At the r²SCAN+rVV10 level, the reaction BuSH → SBu* + H* (by S-H scission, opening one of the surface's Si-Si bonds; BuSH = butanethiol) on (2×1)-reconstructed Si(100) with each dimer capped by one OH and one H (OH groups all on the same side of the row) (1.18 nm² of surface per supercell) shows a dTS(H–Si) of the bond formed in the reaction of 2.01 Å, a dTS(S–Si) of the bond formed in the reaction of 2.29 Å, a dTS(S–H) of the bond cleaved in the reaction of 1.47 Å, a Si-Si distance at the transition state, for a bond that the reaction breaks of 3.04 Å and a lower bound on the imaginary frequency along the reaction coordinate at the transition state of 523 cm^-1.

At the r²SCAN+rVV10 level, the reaction SiHCl3 → SiCl3* + H* on dried a-SiO₂ with strained, exposed Si sites and 1.4 free OH/nm² (1.45 nm² of surface per supercell) (remark: one patch of a glass that a learned potential made; the slab has a lower form) shows a dTS(H–Si) of the bond formed in the reaction of 1.78 Å, a dTS(Si–O) of the bond formed in the reaction of 2.21 Å, a dTS(Si–O) of the bond cleaved in the reaction of 1.77 Å and a lower bound on the imaginary frequency along the reaction coordinate at the transition state of 139 cm^-1.

According to r²SCAN+rVV10, the reaction NH2* → NH* + H* (decomposition of an adsorbed fragment; the group's H moves to a surface Si atom that is two bonds from its site) at two neighbouring top atoms (Si-NH2 and bare Si) on otherwise H-covered 4H-SiC(0001) (slab model with a 0.98 nm² lateral cell) has a d(H–Si) at the TS (bond formed) of 1.67 Å, a d(N–H) at the TS (bond cleaved) of 1.63 Å and a νi(TS), lower bound of 1356 cm^-1.